Computed values

Calculations on the etch step (*O)2SiF2 + HCl(g) → (*O)SiClF2 + *OH (HCl breaking the Si-O back bond) on amorphous SiO2 surface bearing 4.1 OH per square nanometre (at a site where one Si atom starts bonded to F at 1.58, F at 1.58, O at 1.59, O at 1.61 Å, 1.45 nm² cell) with transition-state theory on ωB97M-V//r2SCAN+rVV10 (remark: r2SCAN+rVV10 missed its lab check on barriers; one patch of a glass that a learned potential made; one site of one small amorphous model; the reference surface relaxed to a lower form; the surface is metastable, as it has a lower form) yield a log10 r (r in s⁻¹ per free site) from the gas phase at 1 Torr, 25 °C of -17.2, a log10 r (r in s⁻¹ per free site) from the gas phase at 1 Torr, 250 °C of -8.9, a log10 r (r in s⁻¹ per free site) from the gas phase at 1 Torr, 600 °C of -4.4, a log10(k/s⁻¹) from the adsorbed state at 25 °C of -12.3, a log10(k/s⁻¹) from the adsorbed state at 250 °C of -2.1 and a log10(k/s⁻¹) from the adsorbed state at 600 °C of 3.3.